Computed values

When the band of the bend of CH bonded to two C (mixed with the bend of OH bonded to two Hf; the 8th highest in wavenumber of 9 such; one mode per cell) at the reacting site after the step OH* + aniline → NHPh* + H2O on hydroxylated monoclinic HfO2(-111), with 2.3 terminal OH and 2.3 bridging OH per nm² (1.3 nm² cell) is calculated with r²SCAN+rVV10 (remark: such values missed their lab check in r2SCAN+rVV10; the product may have lower forms), the harm. freq. is 864 cm⁻¹.
We ran r²SCAN+rVV10 on a free-standing (101) film of 4 cation layers cut from polar orthorhombic (Pca21) Hf0.5Zr0.5O2 (polar axis c, Hf and Zr in alternate planes, 1×2 cell, with 1 × (O²⁻ added on the positive face and O²⁻ taken off on the negative face) per 74 Å² cell) (remark: the same calculation in HSE06 missed its lab check; it may have no barrier to the lower form; only metastable; the k-mesh can miss a band edge) and found that its ionization energy from the bulk VBM at the positive polar surface is 6.72 eV and its ionisation energy I from bulk E_v at the surface with negative bound charge is 6.55 eV.
When atomic Si on the Al-terminated θ-CuAl2(001) surface (1.4 Si atoms/nm², most stable site) is calculated with rev-vdW-DF2, the Si vibrational frequency (lowest of three modes, frozen lattice) is 203 cm⁻¹, the second lowest of the three Si normal-mode frequencies in a rigid host is 205 cm⁻¹ and the highest of three vibrational eigenfrequencies with only the Si atom free to move is 239 cm⁻¹.
We ran r²SCAN+rVV10 on the 180° domain wall on (010) in polar orthorhombic (Pca21) Hf₀.₅Zr₀.₅O₂ (with the tetragonal pattern kept and the polar layers shifted by half a cell, cations ordered in planes that alternate along c, at -3% biaxial strain across the polar axis) (remark: not checked against measurements) and found that its DW energy is 404.8 mJ/m², its rigid-wall hopping barrier for one step, O staying in its cation tetrahedron is 62.2 mJ/m², its zero-barrier field for whole-wall motion (T = 0 K, oxygen remaining in its tetrahedral cation cage) is 3.3 MV/cm, its polarization discontinuity across the wall, O retained in its cation tetrahedron is 127.5 μC cm⁻² and its lattice expansion perpendicular to the wall plane is 10 pm.
We ran optB88-vdW//r²SCAN+rVV10 on the reaction MoO2Cl2 → MoO2Cl* + Cl* at a full inhibitor layer of hexamethyldisilazane (bound by SiMe3(NHSiMe3) → SiC3H10N* + SiC3H9*; 1.3 per nm²), less one molecule per cell, on bare Mo(110) (1.54 nm² cell) (remark: not checked against measurements) and found that its E(adsorbed products) − E(separated reactants) is -5.09 eV.
When the reaction SiH2Cl2(g) → SiH2Cl* + Cl* (dissociative adsorption) at the two atoms of one dimer (bare Si and bare Si) on otherwise H-covered Si0.25Ge0.75(001)-2×1 (2.51 nm² cell) is calculated with HSE06-D3(BJ)//r²SCAN+rVV10 with a ωB97M-V cluster correction (remark: not checked against measurements; one random arrangement of the alloy), the adsorption energy before reaction (negative if bound) is -0.58 eV and the product energy referenced to the separated reactants is -2.46 eV.
When antipolar orthorhombic (Pbca) HfO2 with La on 6.25% of the cation sites and compensating vacancies on 1.56% of the O sites, with the dopants filling adjacent cation planes in turn, normal to the polar phase's c axis (Hf₃₀La₂O₆₃ supercell, cell shape and volume relaxed to zero stress) is calculated with DFT-r2SCAN (remark: not checked against measurements), the shortest cell edge in the pseudocubic setting is 5.041 Å, the b_pc (a_pc ≤ b_pc ≤ c_pc) is 5.100 Å and the longest pseudocubic lattice parameter is 5.253 Å.
We ran DFT-r2SCAN on interstitial copper in alpha-aluminum oxide (remark: this charge state isn't settled) and found that its Cu–O nearest-neighbour bond length for charge +3 is 1.93 Å, its Cu–O nearest-neighbour bond length for charge +2 is 1.92 Å, its Cu–O nearest-neighbour bond length for charge 0 is 1.98 Å and its Cu–O nearest-neighbour bond length for charge -1 is 2.01 Å.
When wurtzite AlN with 8.33% Zn and 8.33% Ti on the cation sublattice ((0001) film, biaxial strain ε = -3%, one quasi-random cation arrangement in an Al₄₀Zn₄Ti₄N₄₈ cell) is calculated with r²SCAN+rVV10, the average Born effective charge of N perpendicular to the c axis is -2.58 e and the average Born effective charge of N along the c axis is -2.77 e.
When the etch step I(g) → I (on its neighbour Si), with the surface's Si-Si parted (the first reaction of I• near the Si-Si chain bond of (*Si)(*SiH)2SiI) on Si(110), with one H on each top Si atom (1.25 nm² cell) is calculated with transition-state theory on RPBE//r²SCAN+rVV10 (remark: r2SCAN+rVV10 missed its lab check on barriers; a barrierless path may exist; another bond may react more easily; semilocal DFT tends to lower or remove radicals' barriers), the log10 k (k in s⁻¹) at 25 °C, starting from the adsorbed state is 7.2 and the log10 k (k in s⁻¹) at 250 °C, starting from the adsorbed state is 9.6.
We ran r²SCAN + defect scattering theory on niobium at a substitutional site in copper in Fm3̄m and found that its dilute-limit defect resistivity per at.% is 16.6 μΩ cm per at.%.
We ran PBEsol on r²SCAN geometries on antimony replacing gallium at the intrinsic stacking fault on the (111) plane in gallium nitride in F4̄3m (q = 0) (remark: not checked against measurements) and found that its E_seg at the site nearest the fault plane, negative for binding is 0.023 eV and its minimum segregation energy among sites near the fault, negative if attractive is -0.026 eV.